Calculated properties

crystal	symmetry	case	method	remark	result
hydrogen-doped cubic SrTiO3 (space group Pm-3m), 4.17% O-site substitution, 2.1×10²¹ cm⁻³	-	periodically repeated neutral dopants, lattice constants fixed at the undoped r2SCAN values, no SOC	HSE06 on r²SCAN geometries	not checked against measurements	free-electron-to-donor ratio n/ND 1; calculated band gap Eg of the undoped host 3.307 eV
HfO2	Pca21	Y on Hf's site next to a vacancy of O, charge 0, spin 1/2, on the O site with 3 Hf at a mean 2.10 Å, about C1 symmetry, nucleus: O with 4 Hf at 2.04 to 2.25 Å, 5.46 Å from the atom with the most spin	r²SCAN on HSE06 geometries	the electron may be partly the host's own	¹⁷O CQ -1.13 MHz; spin-up minus spin-down electron count in the atom's Voronoi cell 0.010 electrons
a-SiO2 with 4.1 surface OH sites per nm²	-	band of the antisymmetric C-H stretch of CH3 bonded to N (mixed with the symmetric C-H stretch of CH3 bonded to C; the lower in wavenumber of 2 such; one mode per cell) at the reacting site after the step O-H* + (O)2Hf(NEtMe)2* → (O)3Hf(NEtMe)* + HNEtMe (earlier: Hf(NEtMe)4 binds at O-H and loses NEtMe as HNEtMe, then the grafted group loses NEtMe as HNEtMe to another O-H), simulation cell of 1.5 nm²	rev-vdW-DF2	such values missed their lab check in r2SCAN+rVV10; one small patch, and a learned potential made the glass; the product may have lower forms	harmonic wavenumber 2945 cm^-1
zinc-blende GaAs	F-43m	Ga on As's site next to a vacancy of As, in its lowest form at each charge	HSE06	-	minimum principal component of the elastic dipole tensor, charge state +1, Fermi level at the valence band maximum (positive for expansion) 7.3 eV; elastic dipole P_mid (intermediate eigenvalue, positive for outward expansion of the crystal), charge +1, EF = VBM 12.3 eV; maximum eigenvalue of the elastic dipole tensor Pij for q = +1 and EF = E_VBM (positive = expansive) 13.1 eV
Zr	No. 194	(0001) cleavage, fracture between adjacent planes of atoms initially 2.58 Å apart	PBEsol on rescaled r²SCAN geometries	not checked against measurements; may be of another magnetic state	relaxed work of separation W_sep in the 1×1 surface cell (both surfaces combined) 3.54 J/m²; rigid W_sep (both faces together, unrelaxed) 3.71 J/m²; maximum traction under rigid separation (estimated at the r2SCAN peak-traction opening) 18.3 GPa
InAs	-	Gd replacing In (Gd_In), electrically neutral	PBEsol (partly with r²SCAN force constants) + T-matrix and Boltzmann transport	the same calculation in r2SCAN missed its lab check; the host's gap nearly or wholly closes in this functional	κL at 300 K with 1 × 10¹⁷ defects/cm³ 20.7 W/m-K; κ_lat(300 K) at a defect concentration of 1×10¹⁸ cm⁻³ 20.2 W/m-K; phononic thermal conductivity at 300 K with 1 × 10¹⁹ defects per cubic centimetre 17.1 W/m-K; lattice thermal conductivity at 300 K for a defect concentration of 1 × 10²⁰ cm⁻³ 10.5 W/m-K; lattice thermal conductivity at 300 K for a defect concentration of 1 × 10²¹ cm⁻³ 5.04 W/m-K
theta-Al2O3	No. 12	Si–Ga defect pair (Si_Al–Ga_Al), charge 0, spin 1/2, on the Al site with 4 O at a mean 1.77 Å and the Al site with 4 O at a mean 1.77 Å, about C1 symmetry, nucleus: O with 1 Ga at 1.90 Å and 3 Al at 1.91 to 1.94 Å, 3.37 Å from the atom with the most spin	DD-PBE0 on HSE06 geometries	this charge is never the stable one	isotropic hyperfine parameter a for ¹⁷O -79.8 MHz; electron–nuclear dipolar coupling constant T for ¹⁷O (A∥ = A_iso + 2T) -8.31 MHz; ¹⁷O CQ -1.70 MHz; spin-up minus spin-down electron count in the atom's Voronoi cell 0.059 electrons
baddeleyite (ZrO2)	-	Pt replacing Zr (Pt_Zr), net magnetization 0 μB (q = 0), 1 μB (q = -1)	DD-r²SCAN	one charge is never the lowest (negative U)	acceptor level (0/-1) above Ev 3.62 eV; acceptor level (0/-1) below Ec 2.39 eV
a-HfO2/a-SiO2 capacitor with TiN(001) top and bottom electrodes and an extra 1.7 O atoms per nm²	-	Si atom (bonded to 3 O at 1.66 to 1.69 Å and 1 Ti at 2.87 Å; 1.1 Å from the defect's centre; 3.0 Å into the amorphous SiO2 from the electrode's outer plane) at an O vacancy (2.0 Å into the amorphous SiO2 from the electrode's outer plane) in a stack	LAK ΔSCF on r²SCAN geometries	atoms' shifts narrowly missed their lab check; one small model of the interface; the stack has a lower, rebuilt form; the oxide's binding energies are probably too high	Si 2p BE (vs. EF, calibrated to one measured line) 101.36 eV
the reaction N2O* → NO* + N* on Mo(110) precovered with 8.9 Cl per nm²	-	1.12 nm² cell	optB88-vdW//rev-vdW-DF2	the same calculation in rev-vdW-DF2 missed its lab check on clean surfaces' barriers; the layer rearranges into a higher form than its reference, and a lower one may exist; an adsorbed state may be short-lived	activation energy from the adsorbed reactant 0.39 eV
HfSiO4	I41/amd	La on Hf's site next to interstitial H, charge 0, C1 symmetry, local vibrational mode: the highest of 4, mainly a stretch of O-H	r²SCAN	rough, as the stretch pulls hard on its neighbours	harmonic wavenumber 3227 cm^-1; ω_harm (96-site cell, 1 k-point) 3145 cm^-1; ω_harm (defect H → D) 2350 cm^-1; ω_harm (¹⁶O→¹⁸O, one O at 0.99 Å from defect H) 3216 cm^-1
one W atom adsorbed on two Ag monolayers grown pseudomorphically on Ru(0001)	-	-	r²SCAN+rVV10	the added element's arrangement is assumed	dTS(ad–Ag), shortest, lowest-barrier hop 2.70 Å; transition-state height above the clean surface's topmost atom, for the lowest-barrier hop 2.16 Å; Bader partial charge at the lowest-barrier hop's transition state 0.30 e; magnitude of the Hirshfeld atomic spin population N↑ − N↓ of the adatom at the easiest hop's saddle point 4.19 Bohr magnetons
gaseous AlOCl	-	name: chlorooxoaluminium	binary-encounter-Bethe (BEB) theory on G0W0 levels//ωB97X-D3(BJ)	not checked against measurements	electron-impact ionisation rate coefficient for Maxwellian electrons at kT = 2 eV 1.9e-16 m³/s; electron-impact ionisation rate coefficient for Maxwellian electrons at kT = 3 eV 1.7e-15 m³/s; electron-impact ionisation rate coefficient for Maxwellian electrons at kT = 5 eV 1.1e-14 m³/s; electron-impact ionisation rate coefficient for Maxwellian electrons at kT = 10 eV 5.7e-14 m³/s
aqueous-phase reaction between HOCl and SiH(OH)(SiH3)2 forming HCl and Si(OH)2(SiH3)2	-	1 M undissociated species in pure water, implicit solvent only	ωB97M-V/C-PCM//B3LYP-D4	checked against only a few measurements	ΔG_rxn at 25 °C -346.7 kJ/mol
4H-SiC	P63mc	Be on Si's site next to interstitial O, 4H polytype, charge -2, on the Si site with 4 C at 1.89 to 1.90 Å, atom: Be with 1 O at 1.53 Å and 3 C at 1.86 to 1.87 Å, part of the defect	r²SCAN ΔSCF	such values missed their lab check, which had only other elements; functionals differ on Be's initial-state shifts	initial-state contribution to the Be 1s core-level shift relative to substitutional Be on the Si site in charge state -2 -0.34 eV; final-state contribution to the Be 1s core-level shift relative to Be on the Si site in charge state -2 0.30 eV
coordination of the C6H5O7³⁻ ligand to [Ba(H2O)9]²⁺ that forms [Ba(C6H5O7)(H2O)5]⁻ and liberates 4 H2O under aqueous conditions	-	ligand, in any protonation state: citrate	ωB97M-V/SMD//B3LYP-D4 with no outer waters	this method missed its lab check; the method's mean absolute error on like measurements is 9.3 log units	log10 of the association constant at 25 °C 12.3